DFT results

At the DFT-r2SCAN level, the 119Sn Mössbauer spectrum of rhombohedral Mn2HfSnO6 [R3, rhombohedral] shows a δ(Sn) relative to CaSnO3 or SnO2 of 0.11 mm/s, a tin quadrupole splitting Δ of -0.11 mm/s, a principal component of the electric field gradient at the tin site of 1.34 ×10²¹ V/m² and a tin electric field gradient (EFG) asymmetry parameter of 0.00. According to DFT-r2SCAN, the 119Sn Mössbauer spectrum of trigonal Cs2SnAs2O6 [P-3m1, trigonal] has a δ(Sn) relative to CaSnO3 or SnO2 of 0.18 mm/s, a tin quadrupole splitting Δ of -0.08 mm/s, a principal component of the electric field gradient at the tin site of 0.93 ×10²¹ V/m² and a tin electric field gradient (EFG) asymmetry parameter of 0.00. At the DFT-r2SCAN level, the 119Sn Mössbauer spectrum of monoclinic Ti8AlSn2 [C2/m, monoclinic] shows a δ(Sn) relative to CaSnO3 or SnO2 of 1.66 mm/s, a tin quadrupole splitting Δ of -0.63 mm/s, a principal component of the electric field gradient at the tin site of 7.58 ×10²¹ V/m² and a tin electric field gradient (EFG) asymmetry parameter of 0.13. At the DFT-r2SCAN level, the 119Sn Mössbauer spectrum of orthorhombic CuZrSnS4 [Imma, orthorhombic] shows a δ(Sn) relative to CaSnO3 or SnO2 of 2.48 mm/s, a tin quadrupole splitting Δ of -0.19 mm/s, a principal component of the electric field gradient at the tin site of 2.23 ×10²¹ V/m² and a tin electric field gradient (EFG) asymmetry parameter of 0.48. At the DFT-r2SCAN level, the 119Sn Mössbauer spectrum of orthorhombic La12Cu5Sn [Immm, orthorhombic] shows a δ(Sn) relative to CaSnO3 or SnO2 of 1.82 mm/s, a tin quadrupole splitting Δ of 0.72 mm/s, a principal component of the electric field gradient at the tin site of -8.58 ×10²¹ V/m² and a tin electric field gradient (EFG) asymmetry parameter of 0.22. According to r2SCAN+rVV10, the 119Sn Mössbauer spectrum of monoclinic SnCl4·5H2O [C2/c, monoclinic] has a δ(Sn) relative to CaSnO3 or SnO2 of 0.42 mm/s, a tin quadrupole splitting Δ of 0.22 mm/s, a principal component of the electric field gradient at the tin site of -2.61 ×10²¹ V/m² and a tin electric field gradient (EFG) asymmetry parameter of 0.29. According to DFT-r2SCAN, the 119Sn Mössbauer spectrum of hexagonal NaCeSn [P6_3/mmc, hexagonal] has a δ(Sn) relative to CaSnO3 or SnO2 of 1.93 mm/s, a tin quadrupole splitting Δ of 0.30 mm/s, a principal component of the electric field gradient at the tin site of -3.65 ×10²¹ V/m² and a tin electric field gradient (EFG) asymmetry parameter of 0.03. According to r2SCAN+rVV10, the 119Sn Mössbauer spectrum of monoclinic YSnTe3 [C2/m, monoclinic] has a δ(Sn) relative to CaSnO3 or SnO2 of 3.34 mm/s, a tin quadrupole splitting Δ of 1.15 mm/s, a principal component of the electric field gradient at the tin site of -13.9 ×10²¹ V/m² and a tin electric field gradient (EFG) asymmetry parameter of 0.02.